[HSE06] monoclinic Ga₂O₃, point defect Hg_Ga, on the Ga site with 6 O neighbours at a mean 2.00 Å, net spin 1 μB at charge 0 and 0 μB at charge -1 (remark: such values missed their lab check): relaxation energy in charge state 0, from the equilibrium geometry of charge state -1 = 0.92 eV, HR factor, q = 0, starting at the q = -1 geometry = 29, accepting-mode phonon energy ħΩ for charge state 0, along the 0/-1 configuration coordinate = 25 meV, relaxation energy in charge state -1, from the equilibrium geometry of charge state 0 = 1.05 eV, HR factor, q = -1, starting at the q = 0 geometry = 34, accepting-mode phonon energy ħΩ for charge state -1, along the 0/-1 configuration coordinate = 24 meV
[PBE0-D3(BJ)//ωB97X-D3(BJ)] gaseous NbF2Cl2⁻, triplet, anion of: dichlorodifluoroniobium (remark: the singlet is spin-contaminated, so the true gap may differ much; a ground state's spin is unsure): singlet–triplet splitting ΔEST (singlet minus triplet, no ZPE) = 0.16 eV
[rev-vdW-DF2] BF₃ on clean RuAl(110), coverage 1.00 per nm², intact (remark: the same calculation in r2SCAN+rVV10 missed its lab check): energy of adsorption, negative when adsorption is favorable = -0.20 eV
[ωB97M-V//ωB97X-D3(BJ)] gaseous FeCpCl(CO), name: carbonylchloro(cyclopentadienyl)iron (remark: a ground state's spin is unsure): energy change on structural relaxation of the cation after vertical ionization = -0.31 eV, energy change of the anion on relaxation from the neutral geometry = -0.25 eV
[r²SCAN] alpha-AlF3 in R-3c, interstitial Mo: net atomic charge of Mo from Bader analysis, defect charge state +4 = 2.59 e, net atomic charge of Mo from Bader analysis, defect charge state +3 = 2.14 e, net atomic charge of Mo from Bader analysis, defect charge state +2 = 1.48 e, net atomic charge of Mo from Bader analysis, defect charge state +1 = 0.87 e, net atomic charge of Mo from Bader analysis, defect charge state 0 = 0.29 e, net atomic charge of Mo from Bader analysis, defect charge state -1 = -0.34 e
[LC-ωPBE-D3(BJ)/SMD//B3LYP-D4] the aqueous cleavage of the Si-N bond of Si(NH2)F2-NH2 (a cluster model of silicon nitride) by acid hydrolysis with H3O⁺, 3 further explicit waters, etchant at 1 mol/L, associative path (remark: this method missed its lab check; in ωB97M-V/SMD it lies below a neighboring minimum, so is no barrier from that side): TS3 free energy referenced to the free reactants (H transfer, 25 °C) = -33.4 kJ/mol
[r2SCAN ΔSCF] amorphous InGaZnO4, O atom (neighbours Ga at 1.92 Å (which has 4 O), Zn at 1.98 Å (5 O), In at 2.23 Å (5 O), In at 2.35 Å (5 O); 2.49 Å from the defect) at interstitial H (charge -1; as H on metal; nearest metals In at 1.9 Å, Ga at 2.0 Å, Zn at 2.6 Å, Ga at 3.1 Å and Zn at 3.4 Å) (remark: not checked against measurements; a learned potential made the glass; usually not the lowest form at this charge; without the cell's charged background, about 0.2 eV higher per unit of positive charge): ΔBE(O 1s) relative to the O mean in the defect-free film = -0.45 eV
[ωB97X-D3(BJ)] gaseous GaH(OEt), name: ethoxohydridogallium: zero point energy (ZPE) = 2.068 eV
[r2SCAN+rVV10] carbon-bridged OSG (SiCOH) with bridging CH₂:O = 1:3 (model Si₃₂C₁₆O₄₈H₃₂), reaction Si-O + NH3 → Si-NH2 + H-O of one molecule with one Si-O bond, at one 1.62 Å bond picked as typical, with the attacked Si bonded to 4 O, and the leaving O to 2 Si at an angle of 144° to the bond, at the transition state (remark: the glass is a bond-switching model): partial-Hessian imaginary frequency (remaining host atoms fixed) = 190 cm^-1, internuclear distance r between the attacked silicon and the leaving oxygen = 1.98 Å, distance of the molecule's nitrogen atom from the attacked silicon atom = 1.84 Å, N–H distance (N from the molecule, H the transferred atom) = 1.55 Å, O(leaving)–H(transferred) distance = 1.04 Å
[RPBE//r2SCAN+rVV10] bare (0001) face of ruthenium, inhibitor layer of chlorotrimethylsilane (bound by SiMe3Cl → SiC3H8Cl* + ½ H2), 1.57 nm² cell (remark: r2SCAN+rVV10 missed its lab check on layers' densities and losses; a denser layer of further products may form; a molecule has in effect broken; another form might fill its gaps): saturation coverage θ_sat (filled until no sites remain or further molecules gain over 0.7 eV less than the first) = 1.9 molecules per nm²
[rev-vdW-DF2] C₂H₅ on N-terminated ε-TaN(101̄1): adsorbate net charge from Bader charge analysis = -0.46 e, work-function difference between the surface with and without the adsorbate, one adsorbate per 1.12 nm² = -0.47 eV, highest unscaled harmonic adsorbate frequency ω_max = 3033 cm^-1
[HSE06 on r2SCAN+rVV10 geometries] a free-standing (001) film of 6 cation layers cut from polar orthorhombic (Pca21) Hf0.5Zr0.5O2, polar axis c, Hf and Zr in alternate planes, with 1 × (F⁻ added on the positive face and H⁺ added on the negative face) per 26 Å² cell (remark: not checked against measurements; sensitive to the arrangement of H): vacuum level on the side the polarization points toward minus that on the opposite side = 0.05 eV
[r²SCAN] AlN (wurtzite), Zn content 16.7% and Ge content 16.7% of cation sites, stress-free, one quasi-random Al32Zn8Ge8N48 cell: κ⊥ (static, perpendicular to c, fixed strain) = 8.74, εzz (static, z ∥ c) at constant strain = 9.87
[HSE06 on r2SCAN+rVV10 geometries] antipolar Pbca phase of Hf₀.₅Zr₀.₅O₂ with 6.25% cation-site Gd and 3.12% anion-site F substitution, stress-free, one quasi-random Hf15Zr15Gd2O62F2 cell (remark: not checked against measurements; 4f levels left out): calculated band-gap energy (counting any defect levels) = 5.65 eV
[r2SCAN+rVV10] pseudomorphic Au on Hf(0001), 1 monolayer (remark: the slab's magnetism may be an artefact): work function, φ = 3.60 eV, d_min(first layer–Hf_sub) = 2.80 Å, magnitude of the topmost atomic layer's Hirshfeld magnetic moment per atom (spin only) = 0.00 μ_B, d-band center (εd) of the topmost layer relative to EF = -4.65 eV
[r²SCAN] N at the Mo/SiO₂ coincidence phase boundary, (110) plane of Mo against the O-terminated (0001) plane of α-quartz SiO₂, one solute atom per 1.19 nm², matched at 17:6 surface cells, rotated by 4.7°, SiO2 strained by -0.9% and -4.3% (remark: this method missed its lab check; an idealized interface, with no sites tried inside the SiO2; the partner has distorted; the conductor would break within itself first; the fracture surfaces are metastable; the bare oxygen-rich face may have a lower form): Δ(2γ_int) per solute atom in the Rice-Wang model, solute on the Mo fracture surface (negative = embrittling) = -1.35 eV, change in the Griffith work of interfacial separation due to the solute (solute on the Mo fracture surface) = -0.18 J/m²
[HSE06] C in Fd3̄m, No. 227, point defect Kᵢ (remark: this charge state isn't settled): distance between K and its nearest neighbor C in the -1 charge state = 1.85 Å, distance between K and its nearest neighbor C in the -2 charge state = 1.88 Å
[r2SCAN+rVV10] GaN(101̄0) surface with one OH on every surface Ga atom and one H on every surface N atom, etch step *Ga + *OH + HBr(g) → *Ga-Br + H2O(g) (HBr turning OH into H2O), 0.99 nm² cell (remark: the saddle covers only a later part of the step; so low a frequency is only rough): lower limit on the imaginary-mode frequency νi at the saddle point = 73 cm^-1
[rev-vdW-DF2] reaction SiBr* → Br* + Si* on Si-terminated TiSi(210) (axes b < c < a): Si-Br separation at the saddle point for the dissociating bond = 2.83 Å, magnitude of the imaginary frequency at the transition state in the rigid-slab approximation = 21 cm^-1, net charge on the adsorbate at the saddle point (Bader partitioning) = -0.69 e, ZPE correction to the forward barrier = -0.01 eV
[ωB97M-V//PBE0-D3(BJ)] gas-phase reaction Al(C2H5)Br2 → Al(CH2)Br2 + CH3 (remark: not checked against measurements): reaction enthalpy ΔrH at T = 298 K = 351.6 kJ/mol
[harmonic transition-state theory on r2SCAN+rVV10//rev-vdW-DF2] surface step CH₃N(CH₃)CH₂CN(CH₃)CH₃* + O* → CH₃N(CH₂)CH₂CN(CH₃)CH₃* + OH* on the (111) face of nickel (remark: the same calculation in rev-vdW-DF2 missed its lab check on barriers; close to its periodic image, so may depend on the cell's size): base-10 logarithm of the per-site forward rate constant in s⁻¹ at 200 °C and unit coverages = 1.7, base-10 logarithm of the per-site forward rate constant in s⁻¹ at 300 °C and unit coverages = 3.6, base-10 logarithm of the per-site forward rate constant in s⁻¹ at 400 °C and unit coverages = 5.0, log10 kb (s⁻¹ per site, unit coverages) at 300 °C = 3.1
[PBEsol ΔSCF on r2SCAN+rVV10 geometries] clean (110) surface of NiAl, surface Al atom (bonded to 8 Ni and 6 Al, and to N of the adsorbate; 2.0 Å below the adsorbate-free surface's top heavy atom) beside adsorbed atomic N, coverage 1.08 per nm² (remark: its lab check passed, but had no case like this; its calibration, in a metal, may not carry over; a bond of the surface opens): Al 2p3/2 core-electron binding energy (CEBE) from EF on a scale anchored to one measured line = 72.85 eV
[PBE0-D3(BJ)//ωB97X-D3(BJ)] gas-phase dissociative ionization e⁻ + Ge(OMe)3 → Ge(OMe)2 + OCH3⁺ (rearranged) + 2 e⁻ (remark: not checked against measurements): thermochemical onset at 0 K = 8.80 eV
[a collision-limit estimate on r2SCAN-D4//PBE0-D3(BJ)] gas-phase reaction Rh(thd)3 → Rh(thd)2 + thd, thd: 2,2,6,6-tetramethyl-3,5-heptanedionato (remark: not checked against measurements): common logarithm of an upper bound on the high-pressure-limit rate constant in s⁻¹ at 200 °C = -12.7, common logarithm of an upper bound on the high-pressure-limit rate constant in s⁻¹ at 300 °C = -6.4, common logarithm of an upper bound on the high-pressure-limit rate constant in s⁻¹ at 400 °C = -2.0